## Co(Me-amd)2 adsorbed on Al/Co-terminated CoAl(110), Me-amd: N,N'-dimethylacetamidinate
rev-vdW-DF2 results
closest Co(ads)–Al(surf) contact: 2.36 Å
closest N(ads)–Co(surf) contact: 2.02 Å
intramolecular Co–N bond length of the adsorbed species: 2.02 Å
longest carbon-nitrogen bond length in the adsorbate: 1.48 Å
intramolecular Co–C bond length of the adsorbed species: 1.99 Å
internal C-C bond length of the adsorbate: 1.51 Å